Simulation summary

| Formula | Symmetry | Case | Functional | Result | experiment |
|---|---|---|---|---|---|
| In2O3 | Pbca | - | DD-RSH-CAM | calculated electronic band gap 3.63 eV | In2O3 (cubic, Ia-3): band gap 2.8 eV (direct) |
| Al2MoO6 | P-31m | - | PBEsol0 | calculated smallest valence-to-conduction band gap at the same k-point 4.257 eV | - |
| In3Pd4 | R-3 | +0.75% strain applied along the [1-100] axis | PET-OMAD-S (machine-learned potential) | elastic strain energy 0.105 meV atom⁻¹; stress along the uniaxial loading direction (positive for tension) 0.307 GPa | - |
| ordered Cd0.5Hg0.5GeP1.5As0.5 | P1 | - | MS-B86bl | optical transition energy (median) 3.290 eV | - |